First-principles data

| formula | space group | case | method | remark | result |
|---|---|---|---|---|---|
| aluminum nitride | #186 | ordered alloy with carbon at a site fraction x = 1/8 on the aluminum sublattice, wurtzite phase, neutral Al7CN8 cell with P3m1 symmetry, under uniaxial tensile stress in the [0001] direction | r²SCAN | run without spin, though a magnetic state lies lower at the highest stress; past the peak, where the crystal may have given way | energy relative to the unstrained structure at 8.8% tensile strain 61.4 meV atom⁻¹ |
| gallium arsenide | #216 | ordered alloy with carbon at a site fraction x = 1/8 on the gallium sublattice, F-43m Ga7CAs8 cell, zero net charge, [111] tensile loading, transverse and shear stresses relaxed | r²SCAN | the structure may change to another form before the highest stress; run without spin, though a magnetic state lies lower at the highest stress | energy relative to the unstrained structure at 11.6% tensile strain 77.2 meV atom⁻¹; energy relative to the unstrained structure at 11.9% tensile strain 80.4 meV atom⁻¹; energy relative to the unstrained structure at 12.5% tensile strain 87.0 meV atom⁻¹; energy relative to the unstrained structure at 15% tensile strain 116.0 meV atom⁻¹; energy relative to the unstrained structure at 17.5% tensile strain 147.9 meV atom⁻¹; energy relative to the unstrained structure at 20% tensile strain 180.9 meV atom⁻¹ |
| silicon carbide | #186 | 4H phase, compressed in the [10-10] direction, lateral and shear stresses relaxed | r²SCAN | - | elastic strain energy per atom under a compressive strain of 12% 252.6 meV atom⁻¹; elastic strain energy per atom under a compressive strain of 14% 344.0 meV atom⁻¹; elastic strain energy per atom under a compressive strain of 16% 446.1 meV atom⁻¹; elastic strain energy per atom under a compressive strain of 16.6% 477.0 meV atom⁻¹; elastic strain energy per atom under a compressive strain of 17.3% 518.6 meV atom⁻¹; elastic strain energy per atom under a compressive strain of 18% 553.9 meV atom⁻¹ |